DFT results

r2SCAN predicts that tetragonal LaPtCuPb₂ (P4/nmm, no. 129) has a ΔHf of -0.50 eV per atom.

r2SCAN predicts that LiDyO2 (Pnma) has a ΔHf of -3.20 eV per atom.

r²SCAN+rVV10 predicts that Ba2CuO2I (C2/m) has a ΔHf of -2.14 eV per atom.

r2SCAN predicts that Na3POS3 (Cmc21) has a ΔHf of -1.37 eV per atom.

r²SCAN+rVV10 predicts that hexagonal LiHf₂Te₃ (P6₃/mmc, no. 194) has a ΔHf of -0.93 eV per atom.

r²SCAN+rVV10 predicts that TiNiAs (F-43m) has a ΔHf of -0.70 eV per atom.

r2SCAN predicts that tetragonal CdZnSnF₆ (P-42₁m, no. 113) has a ΔHf of -2.44 eV per atom.

r2SCAN gives orthorhombic PbAl₂O₄ (Ama2, no. 40) a ΔHf of -2.71 eV per atom.